DFT results

ωB97M-V/C-PCM//B3LYP-D4 run on Si–Ge bond cleavage in SiH2(OH)-Ge(GeH3)3 (a cluster model of SiGe) by F⁻ in aqueous solution, 3 extra explicit H2O, [etchant] = 1 M, associative pathway (remark: this method missed its lab check; ωB97M-V's barriers for Ge and SiGe are far above those from measured etch rates) finished: overall free-energy barrier ΔG‡ (25 °C, largest climb from the reactants or any earlier minimum) = 37.7 kJ/mol, log10 of the reaction rate per bond in 1/s from the Eyring equation at 25 °C with 1 M etchant = 6.2
LC-ωPBE-D3(BJ)/SMD//B3LYP-D4 run on the aqueous cleavage of the Ge-O bond of GeH2(SiH3)-OH (a cluster model of SiGe) by OH⁻, 3 further explicit waters, etchant at 1 mol/L, associative path (remark: this method missed its lab check) finished: overall free-energy barrier ΔG‡ (25 °C, largest climb from the reactants or any earlier minimum) = 43.9 kJ/mol, log10 of the reaction rate per bond in 1/s from the Eyring equation at 25 °C with 1 M etchant = 5.1
LC-ωPBE-D3(BJ)/SMD//B3LYP-D4 run on Mo–O bond cleavage in MoO2(OH)-OMoO2OH (a cluster model of MoO3) by F⁻ in aqueous solution, microsolvated by 3 extra waters, 1 mol/L etchant, metal binds the entering ligand first (remark: this method missed its lab check; the vibrations don't confirm a saddle; the metal has fewer neighbors than in many solids, so may react far more easily than its film; the metal may hold too few waters; ωB97M-V's barriers on metals are below measured ones; forms with a further bridge, which can be much lower, were left out) finished: overall free-energy barrier ΔG‡ (25 °C, largest climb from the reactants or any earlier minimum) = 25.1 kJ/mol, log10 of the reaction rate per bond in 1/s from the Eyring equation at 25 °C with 1 M etchant = 8.4
LC-ωPBE-D3(BJ)/SMD//B3LYP-D4 run on aqueous cleavage of the B-O bond of B(OH)2-OSi(OH)3 (a cluster model of borosilicate glass) by two HF, 1 M pre-complexed etchant, +3 explicit H2O, associative route (remark: this method missed its lab check) finished: overall free-energy barrier ΔG‡ (25 °C, largest climb from the reactants or any earlier minimum) = 50.5 kJ/mol, log10(k_Eyring/s⁻¹) per bond at 25 °C with 1 mol/L pre-associated etchant = 3.9
PBE0-D3(BJ)/SMD//B3LYP-D4 run on aqueous cleavage of the Si-Si bond of Si(OSiH3)(SiH3)(OH)-SiH3 (a cluster model of silicon with oxygen) by OH⁻, 3 extra explicit H2O, [etchant] = 1 M, associative pathway (remark: this method missed its lab check) finished: overall free-energy barrier ΔG‡ (25 °C, largest climb from the reactants or any earlier minimum) = 53.6 kJ/mol, log10 of the reaction rate per bond in 1/s from the Eyring equation at 25 °C with 1 M etchant = 3.4
LC-ωPBE-D3(BJ)/SMD//B3LYP-D4 run on the aqueous cleavage of the Si-Ge bond of Si(OSiH3)3-GeH3 (a cluster model of SiGe under its native oxide) by water, 3 further explicit waters, in pure water, associative path (remark: this method missed its lab check; ωB97M-V's barriers for Ge and SiGe are far above those from measured etch rates) finished: overall free-energy barrier ΔG‡ (25 °C, largest climb from the reactants or any earlier minimum) = 105.6 kJ/mol, log10 of the per-bond transition state theory rate in s⁻¹ at 25 °C in pure H2O = -5.7
ωB97M-V/C-PCM//B3LYP-D4 run on the aqueous cleavage of the Ge-Ge bond of GeH(GeH3)2-GeH3 (a cluster model of germanium) by water, 3 further explicit waters, in pure water, an alternative to the lowest path found, direct path with no adduct (remark: this method missed its lab check; rough, as a constrained structure stands in for a saddle; ωB97M-V's barriers for Ge and SiGe are far above those from measured etch rates) finished: overall free-energy barrier ΔG‡ (25 °C, largest climb from the reactants or any earlier minimum) = 204.5 kJ/mol
r2SCAN-D4/SMD//B3LYP-D4 run on Si–O bond cleavage by HF in the low-k organosilicate cluster model Si(CH3)2(OH)-OSi(OH)3 in aqueous solution, 3 extra explicit H2O, [etchant] = 1 M, associative pathway (remark: this method missed its lab check) finished: overall free-energy barrier ΔG‡ (25 °C, largest climb from the reactants or any earlier minimum) = 76.9 kJ/mol, log10 of the reaction rate per bond in 1/s from the Eyring equation at 25 °C with 1 M etchant = -0.7
LC-ωPBE-D3(BJ)/SMD//B3LYP-D4 run on aqueous cleavage of the Si-F bond of Si(OSiH3)3-F (a cluster model of fluorinated SiO2) by acid hydrolysis with H3O⁺, 3 additional explicit waters, etchant concentration 1 mol/L, associative mechanism, alternative to the lowest-energy path located (remark: this method missed its lab check; probably too high, as the hydronium must stay beside the bond) finished: overall free-energy barrier ΔG‡ (25 °C, largest climb from the reactants or any earlier minimum) = 111.7 kJ/mol
r2SCAN-D4/SMD//B3LYP-D4 run on HF2⁻-mediated Ge–O bond scission in the GeO2 model cluster GeCl2(OH)-OGeH3 in water, 3 extra explicit H2O, [etchant] = 1 M, associative pathway (remark: this method missed its lab check) finished: overall free-energy barrier ΔG‡ (25 °C, largest climb from the reactants or any earlier minimum) = 30.7 kJ/mol, log10 of the reaction rate per bond in 1/s from the Eyring equation at 25 °C with 1 M etchant = 7.4
DLPNO-CCSD(T)/CBS//B3LYP-D4 plus ωB97M-V/SMD solvation run on Si-Si bond breaking by HO2⁻ in water via the O-O-preserving pathway for silicon modeled as a SiH(SiH3)2-SiH3 cluster, 3 additional explicit waters, etchant concentration 1 mol/L, associative mechanism, alternative to the lowest-energy path located (remark: this method missed its lab check) finished: overall free-energy barrier ΔG‡ (25 °C, largest climb from the reactants or any earlier minimum) = 97.0 kJ/mol
PBE0-D3(BJ)/SMD//B3LYP-D4 run on Si-O bond breaking in silicon oxynitride (modeled by the cluster Si(NH2)2(OH)-OSiH3) by H2O with assistance from H3PO4 in aqueous solution, 3 extra explicit H2O, [etchant] = 1 M, associative pathway (remark: this method missed its lab check; probably overstates the barrier, as another protonated group would leave first) finished: overall free-energy barrier ΔG‡ (25 °C, largest climb from the reactants or any earlier minimum) = 57.6 kJ/mol, log10 of the reaction rate per bond in 1/s from the Eyring equation at 25 °C with 1 M etchant = 2.7
r2SCAN-D4/SMD//B3LYP-D4 run on the aqueous cleavage of the Si-Si bond of Si(OH)F2-SiH3 (a cluster model of silicon) by HF, 3 further explicit waters, etchant at 1 mol/L, an alternative to the lowest path found, associative path (remark: this method missed its lab check) finished: overall free-energy barrier ΔG‡ (25 °C, largest climb from the reactants or any earlier minimum) = 87.7 kJ/mol
ωB97M-V/C-PCM//B3LYP-D4 run on the aqueous oxidation of the Si-Si bond of Si(SiH3)(PH2)(OH)-SiH3 (a cluster model of silicon with phosphorus) by peracetic acid, 3 further explicit waters, etchant at 1 mol/L, multistep oxidation (remark: this method missed its lab check) finished: overall free-energy barrier ΔG‡ (25 °C, largest climb from the reactants or any earlier minimum) = 96.9 kJ/mol, log10 of the reaction rate per bond in 1/s from the Eyring equation at 25 °C with 1 M etchant = -4.2
PBE0-D3(BJ)/SMD//B3LYP-D4 run on the aqueous cleavage of the Si-Si bond of SiH(OH)-SiH2 in the ring SiH(OH)(SiH2)3 (a cluster model of amorphous silicon) by OH⁻, 3 further explicit waters, etchant at 1 mol/L, an alternative to the lowest path found, direct path with no adduct (remark: this method missed its lab check) finished: overall free-energy barrier ΔG‡ (25 °C, largest climb from the reactants or any earlier minimum) = 61.7 kJ/mol
ωB97M-V/C-PCM//B3LYP-D4 run on OH⁻-mediated Ge–Si bond scission in the SiGe model cluster Ge(SiH3)(OH)2-SiH3 in water, 3 extra explicit H2O, [etchant] = 1 M, associative pathway (remark: this method missed its lab check; ωB97M-V's barriers for Ge and SiGe are far above those from measured etch rates) finished: overall free-energy barrier ΔG‡ (25 °C, largest climb from the reactants or any earlier minimum) = 67.3 kJ/mol, log10 of the reaction rate per bond in 1/s from the Eyring equation at 25 °C with 1 M etchant = 1.0
PBE0-D3(BJ)/SMD//B3LYP-D4 run on scission of the Si-N bond of Si(NH2)F2-NHSiH3 (a Si3N4 model cluster) by OH⁻ in aqueous solution, 3 extra explicit H2O, [etchant] = 1 M, associative pathway (remark: this method missed its lab check; ωB97M-V's Si-N barriers are far below those from measured etch rates) finished: overall free-energy barrier ΔG‡ (25 °C, largest climb from the reactants or any earlier minimum) = 48.6 kJ/mol, log10 of the reaction rate per bond in 1/s from the Eyring equation at 25 °C with 1 M etchant = 4.3
r2SCAN-D4/SMD//B3LYP-D4 run on wet-etch step in which aqueous OH⁻ breaks the Si-H bond of the silicon model cluster Si(SiH3)2(OH)-H, 3 extra explicit H2O, [etchant] = 1 M, associative pathway (remark: this method missed its lab check) finished: overall free-energy barrier ΔG‡ (25 °C, largest climb from the reactants or any earlier minimum) = 55.7 kJ/mol, log10 of the reaction rate per bond in 1/s from the Eyring equation at 25 °C with 1 M etchant = 3.0
ωB97M-V/C-PCM//B3LYP-D4 run on aqueous cleavage of the Si-O bond of SiF-O at a corner of the cage Si4O6, whose other corners bear H (a cluster model of SiO2) by HF2⁻, 3 additional explicit waters, etchant concentration 1 mol/L, associative mechanism, alternative to the lowest-energy path located (remark: this method missed its lab check) finished: overall free-energy barrier ΔG‡ (25 °C, largest climb from the reactants or any earlier minimum) = 38.6 kJ/mol
PBE0-D3(BJ)/SMD//B3LYP-D4 run on the aqueous cleavage of the Ge-Si bond of GeH(SiH3)(OH)-SiH3 (a cluster model of SiGe) by OH⁻, 3 further explicit waters, etchant at 1 mol/L, associative path (remark: this method missed its lab check; ωB97M-V's barriers for Ge and SiGe are far above those from measured etch rates) finished: overall free-energy barrier ΔG‡ (25 °C, largest climb from the reactants or any earlier minimum) = 84.0 kJ/mol, log10 of the reaction rate per bond in 1/s from the Eyring equation at 25 °C with 1 M etchant = -1.9
ωB97M-V/SMD//B3LYP-D4 run on hydrolytic cleavage of the Si-C bond in aqueous SiF3-CH3 (a cluster representing a low-k OSG dielectric), +4 explicit H2O, pure H2O, associative, not the lowest path found (remark: this method missed its lab check) finished: overall free-energy barrier ΔG‡ (25 °C, largest climb from the reactants or any earlier minimum) = 154.5 kJ/mol
PBE0-D3(BJ)/SMD//B3LYP-D4 run on aqueous-phase scission of the indium–phosphorus bond in In(OH)2(H2O)-PH2 (a molecular model for InP) by HF, no further explicit waters, etchant at 1 mol/L, an alternative to the lowest path found, a path on which the metal first binds the new group (remark: this method missed its lab check; the metal has fewer neighbors than in many solids, so may react far more easily than its film; the metal may hold too few waters; ωB97M-V's barriers on metals are below measured ones) finished: overall free-energy barrier ΔG‡ (25 °C, largest climb from the reactants or any earlier minimum) = 93.7 kJ/mol
ωB97M-V/SMD//B3LYP-D4 run on aqueous cleavage of the Sc-N bond of Sc(OH)2(H2O)-NHSc(OH)2(H2O) (a cluster model of ScN) by H2O2 (keeping its O-O bond), 3 additional explicit waters, etchant concentration 1 mol L⁻¹, via initial coordination of the entering ligand to the metal, not the lowest route located (remark: this method missed its lab check; the metal has fewer neighbors than in many solids, so may react far more easily than its film; the metal may hold too few waters; ωB97M-V's barriers on metals are below measured ones; forms with a further bridge, which can be much lower, were left out) finished: overall free-energy barrier ΔG‡ (25 °C, largest climb from the reactants or any earlier minimum) = 61.0 kJ/mol
ωB97M-V/SMD//B3LYP-D4 run on aqueous cleavage of the Si-O bond of Si(OH)3-OCH3 (a cluster model of deposited SiO2) by OH⁻, 3 extra explicit H2O, [etchant] = 1 M, associative pathway (remark: this method missed its lab check) finished: overall free-energy barrier ΔG‡ (25 °C, largest climb from the reactants or any earlier minimum) = 47.6 kJ/mol, log10 of the reaction rate per bond in 1/s from the Eyring equation at 25 °C with 1 M etchant = 4.5, base-10 logarithm of the second-order rate constant per bond in L/(mol·s) from the Eyring equation at 25 °C and infinite dilution = 6.3
LC-ωPBE-D3(BJ)/SMD//B3LYP-D4 run on the aqueous cleavage of the Si-Si bond of Si(SiH3)2(OH)-SiH3 (a cluster model of silicon) by water (helped by HF), 3 further explicit waters, etchant at 1 mol/L, associative path (remark: this method missed its lab check) finished: overall free-energy barrier ΔG‡ (25 °C, largest climb from the reactants or any earlier minimum) = 140.8 kJ/mol, log10 of the reaction rate per bond in 1/s from the Eyring equation at 25 °C with 1 M etchant = -11.9
ωB97M-V/SMD//B3LYP-D4 run on the aqueous cleavage of the Ge-H bond of Ge(SiH3)3-H (a cluster model of SiGe) by F⁻, 3 further explicit waters, etchant at 1 mol/L, direct path with no adduct (remark: this method missed its lab check; a lower path may exist; ωB97M-V's barriers for Ge and SiGe are far above those from measured etch rates) finished: overall free-energy barrier ΔG‡ (25 °C, largest climb from the reactants or any earlier minimum) = 182.0 kJ/mol, log10 of the reaction rate per bond in 1/s from the Eyring equation at 25 °C with 1 M etchant = -19.1, base-10 logarithm of the second-order rate constant per bond in L/(mol·s) from the Eyring equation at 25 °C and infinite dilution = -19.1
LC-ωPBE-D3(BJ)/SMD//B3LYP-D4 run on scission of the Si-N bond of Si(NHSiH3)2(OH)-NHSiH3 (a Si3N4 model cluster) by NH2O⁻ in aqueous solution, 3 extra explicit H2O, [etchant] = 1 M, associative pathway (remark: this method missed its lab check; ωB97M-V's Si-N barriers are far below those from measured etch rates) finished: overall free-energy barrier ΔG‡ (25 °C, largest climb from the reactants or any earlier minimum) = 56.9 kJ/mol, log10 of the reaction rate per bond in 1/s from the Eyring equation at 25 °C with 1 M etchant = 2.8
r2SCAN-D4/SMD//B3LYP-D4 run on water-induced Hf–N bond breaking at an oxidized hafnium nitride surface under aqueous conditions (cluster model: Hf(OH)3-NHHf(OH)3), pure-water hydrolysis, 3 explicit water molecules added (remark: this method missed its lab check; the metal has fewer neighbors than in many solids, so may react far more easily than its film; the metal may hold too few waters; ωB97M-V's barriers on metals are below measured ones; forms with a further bridge, which can be much lower, were left out) finished: overall free-energy barrier ΔG‡ (25 °C, largest climb from the reactants or any earlier minimum) = 45.8 kJ/mol, log10 of the per-bond transition state theory rate in s⁻¹ at 25 °C in pure H2O = 4.8
PBE0-D3(BJ)/SMD//B3LYP-D4 run on aqueous oxidation of the Si-Si bond of Si(BH3⁻)(SiH3)(OH)-SiH3 (a cluster model of silicon with boron) by H2O2, one-step oxidation pathway at c_etchant = 1 M, model with 3 additional explicit H₂O (remark: this method missed its lab check) finished: overall free-energy barrier ΔG‡ (25 °C, largest climb from the reactants or any earlier minimum) = 111.3 kJ/mol, log10 of the reaction rate per bond in 1/s from the Eyring equation at 25 °C with 1 M etchant = -6.7
ωB97M-V/SMD//B3LYP-D4 run on aqueous-phase scission of the silicon–oxygen bond in Si(OH)3-OSi(OH)3 (a molecular model for SiO2) by H3PO4, 3 extra explicit H2O, [etchant] = 1 M, associative pathway (remark: this method missed its lab check) finished: overall free-energy barrier ΔG‡ (25 °C, largest climb from the reactants or any earlier minimum) = 74.7 kJ/mol, log10 of the reaction rate per bond in 1/s from the Eyring equation at 25 °C with 1 M etchant = -0.3, base-10 logarithm of the second-order rate constant per bond in L/(mol·s) from the Eyring equation at 25 °C and infinite dilution = -0.3
ωB97M-V/C-PCM//B3LYP-D4 run on H2F3⁻-mediated Si–Ge bond scission in the SiGe model cluster SiH2(GeH3)-GeH3 in water, 3 extra explicit H2O, [etchant] = 1 M, associative pathway (remark: this method missed its lab check; ωB97M-V's barriers for Ge and SiGe are far above those from measured etch rates) finished: overall free-energy barrier ΔG‡ (25 °C, largest climb from the reactants or any earlier minimum) = 93.2 kJ/mol, log10 of the reaction rate per bond in 1/s from the Eyring equation at 25 °C with 1 M etchant = -3.5
ωB97M-V/SMD//B3LYP-D4 run on the aqueous cleavage of the Ga-P bond of Ga(OH)2(H2O)-PH2 (a cluster model of GaP) by acetic acid, 3 further explicit waters, etchant at 1 mol/L, a path on which the metal first binds the new group (remark: this method missed its lab check; the metal has fewer neighbors than in many solids, so may react far more easily than its film; the metal may hold too few waters; ωB97M-V's barriers on metals are below measured ones) finished: overall free-energy barrier ΔG‡ (25 °C, largest climb from the reactants or any earlier minimum) = 73.6 kJ/mol, log10 of the reaction rate per bond in 1/s from the Eyring equation at 25 °C with 1 M etchant = -0.1